- Rh in Fm-3m, no. 225, pure shear stress on the (111) plane in the [11-2] direction: r2SCAN ρv² of the slowest elastic wave under 12.2% shear strain 28.5 GPa
- SiC in P63mc, no. 186, 4H, compression ∥ [2-1-10], uniaxial stress condition: r2SCAN ρv² of the softest acoustic phonon as q → 0 (compressive strain ε = 12%) 74.3 GPa, ρv² of the softest acoustic phonon as q → 0 (compressive strain ε = 16%) 20.8 GPa
- LiTaO3 in R3c, LiNbO3-type structure, in compression along [0001], other stresses relaxed: r2SCAN ρv² of the softest acoustic phonon as q → 0 (compressive strain ε = 12%) 59.7 GPa
- Ir in Fm-3m, no. 225, compressive loading in the [111] direction, uniaxial stress state: r2SCAN (remark: past the first instability in r2SCAN) ρv² of the softest acoustic phonon as q → 0 (compressive strain ε = 10%) 110.1 GPa, ρv² of the softest acoustic phonon as q → 0 (compressive strain ε = 12%) 63.7 GPa, ρv² of the softest acoustic phonon as q → 0 (compressive strain ε = 14%) 1.7 GPa
- TiN in Fm-3m, no. 225, [100] tensile test at a constant confining pressure of 4 GPa, other stresses relaxed, stress and strain measured from the hydrostatically compressed state: r2SCAN (remark: past the first instability in r2SCAN) effective elastic modulus of the slowest sound wave at tensile strain ε = 10% 91.2 GPa, effective elastic modulus of the slowest sound wave at tensile strain ε = 12.5% 44.6 GPa
- Si in Fd-3m, under a constant hydrostatic tension of 2 GPa, in shear on (111) along [11-2], other stresses relaxed, stress and strain counted from the hydrostatic state: r2SCAN ρv² of the slowest elastic wave under 28% shear strain 11.8 GPa
- WSi2 in I4/mmm, C11b structure, in shear on (011) along [100], other stresses relaxed: r2SCAN ρv² of the slowest elastic wave under 10.5% shear strain 131.8 GPa, ρv² of the slowest elastic wave under 14% shear strain 99.9 GPa
- RuAl in Pm-3m, no. 221, under uniaxial strain perpendicular to (111), in-plane lattice parameters fixed: r2SCAN (remark: run without spin, though a magnetic state lies lower at the highest stress; past the first instability in r2SCAN) effective elastic modulus of the slowest sound wave at tensile strain ε = 18% 12.7 GPa
- C in Fd-3m, under a constant hydrostatic pressure of 4 GPa, in tension along [100], other stresses relaxed, stress and strain counted from the hydrostatic state: r2SCAN (remark: past the first instability in r2SCAN) effective elastic modulus of the slowest sound wave at tensile strain ε = 32.5% -7.2 GPa
- GaN in P63mc, no. 186, B4 structure, biaxial tension with εxx = εyy and σzz = 0, z ⊥ (11-20): r2SCAN (remark: past the first instability in r2SCAN) smallest elastic wave modulus when biaxially strained by 14% -54.0 GPa
- NiAl in Pm-3m, in tension along [100], other stresses relaxed: r2SCAN effective elastic modulus of the slowest sound wave at tensile strain ε = 35% 10.1 GPa, effective elastic modulus of the slowest sound wave at tensile strain ε = 37.5% 1.3 GPa
- Cu in Fm-3m, no. 225, constant hydrostatic P = −2 GPa, tension ∥ [111], other σij relaxed, σ and ε referenced to the state under P alone: r2SCAN effective elastic modulus of the slowest sound wave at tensile strain ε = 10% 4.1 GPa